First-principles data

formula  symmetry  functional  calculated band gap [eV]
Bi14CrO24  P1  HSE06  3.22